Calculated properties

crystal & space group & case & theory & remark & result \\
\hline
NaBi$_3$O$_4$Br$_2$ & Amm2, #38 & (110) facet, film 7.8 angstroms in thickness & GGA-PBEsol & - & VBM depth below vacuum 5.5 eV \\
HfTi3Ge2Si6 & C2 & - & N12 & - & DOS within ~0.4 eV of E$_F$ 0.365 states/eV per atom \\
Cs2Pt3S4 & Fmmm & Sb substituting for S, 1 in 16 & r²SCAN & - & unit cell dimension a 6.484 angstrom; lattice constant b 10.98 angstrom; lattice parameter c 14.13 angstrom; mean dopant-site bond length (CN = 3) 2.607 angstrom; ΔV$_{atom}$/V$_{atom}$ 1.864 % \\
moncheite (platinum ditelluride) & - & germanium-on-platinum substitution (Ge$_{\mathrm{Pt}}$), 1 of 9 replaced & SevenNet-l3i5 (machine-learned potential) & - & substitution energy 1.3 eV \\
ordered Cd$_{0.4}$Hg$_{0.6}$S$_{0.2}$Te$_{0.8}$ & Cm, #8 & neutral tellurium vacancy (V$_{\mathrm{Te}}$) (site 4 of 4), 30-atom supercell & HISS & - & calculated largest gap near E$_F$ 0.851 eV; calculated HOMO-LUMO gap 0.851 eV \\
Rb$_2$AgPS$_4$ & P$\bar{1}$, #2 & (001) facet, film 10.1 angstroms in thickness & mBEEF & - & conduction band minimum below the vacuum level 1.5 eV \\
IrIn6 & P4/mmm & - & r²SCAN & - & unit cell dimension a 4.585 angstrom; lattice parameter c 8.025 angstrom \\
Na2ScSbS4 & P2/m & - & GGA-PBEsol & - & electron effective mass m* 0.83 m_e \\
Rh$_3$Sn$_4$ & R$\bar{3}$m, #166 & copper-on-rhodium substitution (Cu$_{\mathrm{Rh}}$) (next to 2 Rh and 6 Sn), 1 of 12 replaced & OFR2 & doubtful: it includes the strain energy of another functional's geometry & substitution energy 0.5 eV \\
NiPtBi$_2$ & P$\bar{3}$m1, #164 & - & N12 & doubtful: it includes the strain energy of another functional's geometry & formation energy -0.2 eV atom⁻¹ \\
CsCNSe & Pnma & - & SCAN+rVV10 & - & electron effective mass m* 0.55 m_e \\
Nb$_2$MoSe$_6$ & C2/m, #12 & two-dimensional structure, 2 layers thick & rev-vdW-DF2 & - & DOS within ~0.2 eV of E$_F$ 0.299 states/eV per atom \\
Ca$_3$La$_3$Pd$_4$ & C2, #5 & - & GGA-PBEsol & - & DOS within ~0.4 eV of E$_F$ 0.755 states/eV per atom \\
YRu$_2$Ga$_2$B & P4/mmm, #123 & neutral gallium vacancy (V$_{\mathrm{Ga}}$), 24-atom supercell & HSE06 & - & DOS within ~0.4 eV of E$_F$ 0.311 states/eV per atom \\
MgGa$_2$Te$_4$ & I$\bar{4}$2m, #121 & - & HISS & - & calculated bandgap 1.6 eV \\
PdCuAl$_2$ & P4/mmm, #123 & neutral antisite copper on the palladium sublattice (Cu$_{\mathrm{Pd}}$), 32-atom supercell & TM & - & DOS within ~0.4 eV of E$_F$ 0.209 states/eV per atom \\
W2TiSiC4 & P3m1 & N substituting for C (next to 4 W), 1 in 16 & r²SCAN & - & unit cell dimension a 3.203 angstrom; lattice parameter c 10.97 angstrom; mean dopant-site bond length (CN = 4) 2.012 angstrom; ΔV$_{atom}$/V$_{atom}$ -0.341 % \\
Cu$_3$Sn & P6$_3$/mmc, #194 & arsenic-on-copper substitution (As$_{\mathrm{Cu}}$), 1 of 18 replaced & r2SCAN+SOC & - & DOS within ~0.4 eV of E$_F$ 0.268 states/eV per atom \\
Hg8SeTe7 & P-42m & - & PET-MAD-S 1.6+D3(BJ) (machine-learned potential) & - & single-crystal elastic constant C44 18.26 GPa; ν$_H$ 0.382 \\
double perovskite Ba$_2$CaTeO$_6$ & - & (110) facet, film 11.8 angstroms in thickness & HISS+SOC & - & calculated minimum vertical band gap 4.515 eV \\
AuGaS$_2$ & Cc, #9 & - & EV93 & - & calculated bandgap 1.8 eV \\
Ag$_2$BeSiSe$_4$ & I$\bar{4}$ & - & evGW0@r2SCAN & - & calculated bandgap 2.6 eV \\
NbPd$_2$Al & P4/mmm, #123 & neutral antisite niobium on the aluminum sublattice (Nb$_{\mathrm{Al}}$), vs. pure elements, 32 atoms/cell & GGA-PBEsol & - & energy of formation 2.6 eV \\
La$_2$Cu$_2$O$_5$ & C2/m, #12 & - & GGA-PBEsol & - & DOS within ~0.4 eV of E$_F$ 0.234 states/eV per atom \\